Calculated properties

According to r²SCAN+rVV10, Co3 supported on trimethylsilylated α-cristobalite SiO2(101) with OSiMe3 and OH surface densities of 2.4 and 2.4 nm⁻², respectively (most stable configuration found, no reaction with the surface) (remark: this method missed its lab check; may include a change of the surface itself; an atom lies within the surface; rests on an intact structure that is metastable against reacting with the surface; the flat form isn't level) has a binding energy per atom against isolated adatoms (positive if bound) of 1.23 eV, an energy to detach one atom as an isolated adatom of 1.82 eV and a binding energy per atom against free atoms (positive if bound) of 2.03 eV.
According to HSE06-D3(BJ)//r²SCAN+rVV10, the reaction Sc(CF3COO)3* → Sc vacancy + Sc(CF3COO)3(g) at a top Sc atom (originally bonded to 5 F) on fivefold-coordinated site on ScF3(100) (simulation cell with a 1.62 nm² cross-section parallel to the surface) (remark: not checked against measurements; a state may be metastable; includes a rearrangement of the surface; the vacancy's form may be peculiar to r2SCAN+rVV10) has a desorption energy of the etch product of 6.09 eV.